First-principles data

Compound; System; Method; Remark; Result
H-terminated Si(100)-(2×1), one H per dimer atom; "etch step (*O)2(*SiH)SiH + HCl(g) → (*O)2SiHCl + *SiH2 (HCl breaking the Si-Si dimer bond; O inserted in two of its back bonds), surface area of 1.18 nm² per cell"; transition-state theory on RPBE//r²SCAN+rVV10; r2SCAN+rVV10 missed its lab check on barriers; "lg(r/s⁻¹) per free surface site at 25 °C, starting from the gas at a pressure of 1 Torr -21.5; lg(r/s⁻¹) per free surface site at 250 °C, starting from the gas at a pressure of 1 Torr -10.9; lg(r/s⁻¹) per free surface site at 600 °C, starting from the gas at a pressure of 1 Torr -5.2"
amorphous SiO2 with a surface OH concentration of 4.1 × 10¹⁴ cm⁻²; "etch step (*O)2SiF2 + HF(g) → (*O)SiF3 + *OH (HF breaking the Si-O back bond, with a neighbouring group of the surface as the proton's relay; once the site has reacted with 1 HF), reactant-state bonds at one Si centre: r(Si–F) = 1.57/1.57 Å, r(Si–O) = 1.61/1.61 Å, cell area = 1.45 nm²"; transition-state theory on ωB97M-V//r²SCAN+rVV10 with a CCSD(T) cluster correction; "r2SCAN+rVV10 missed its lab check on barriers; a higher saddle may lie on the way; one patch of a glass that a learned potential made; one site of one small amorphous model; the surface is metastable, as it has a lower form"; "lg(r/s⁻¹) per free surface site at 250 °C, starting from the gas at a pressure of 1 Torr -10.8; lg(r/s⁻¹) per free surface site at 600 °C, starting from the gas at a pressure of 1 Torr -5.8; log10 k (k in s⁻¹) at 25 °C, starting from the adsorbed state -21.6; log10 k (k in s⁻¹) at 250 °C, starting from the adsorbed state -7.5; log10 k (k in s⁻¹) at 600 °C, starting from the adsorbed state -0.1"
H-covered Ge(111); "reaction SiHCl3(g) + H* → SiHCl2* + HCl(g) (exchange with a surface group; the two bonds swap partners) at a surface Ge atom, 1.25 nm² cell"; transition-state theory on HSE06-D3(BJ)//r²SCAN+rVV10; not checked against measurements; "log rate (base 10, s⁻¹ per free site) with the gas at 1 Torr as the initial state, at 300 °C -12.0; log rate (base 10, s⁻¹ per free site) with the gas at 1 Torr as the initial state, at 400 °C -9.9; log rate (base 10, s⁻¹ per free site) with the gas at 1 Torr as the initial state, at 500 °C -8.3; log10 k (s⁻¹) for barrier crossing from the adsorbed state, 300 °C -4.0; log10 k (s⁻¹) for barrier crossing from the adsorbed state, 400 °C -1.5; log10 k (s⁻¹) for barrier crossing from the adsorbed state, 500 °C 0.3"
clean Si(001)-2×1; reaction SiH2Cl2(g) → SiHCl2* + H* (dissociative adsorption) at neighbouring atoms of two dimers in one row (bare Ge and bare Ge), 2.36 nm² cell; transition-state theory on HSE06-D3(BJ)//r²SCAN+rVV10; "r2SCAN+rVV10 missed its lab check on barriers; a state with two lone dangling bonds may have a lower, spin-polarized form"; "log rate (base 10, s⁻¹ per free site) with the gas at 1 Torr as the initial state, at 400 °C 1.5; log rate (base 10, s⁻¹ per free site) with the gas at 1 Torr as the initial state, at 600 °C 1.5; log rate (base 10, s⁻¹ per free site) with the gas at 1 Torr as the initial state, at 800 °C 1.5; log rate (base 10, s⁻¹ per free site) with the gas at 1 Torr as the initial state, at 1000 °C 1.6; log10 k (s⁻¹) for barrier crossing from the adsorbed state, 400 °C 8.2; log10 k (s⁻¹) for barrier crossing from the adsorbed state, 600 °C 9.0"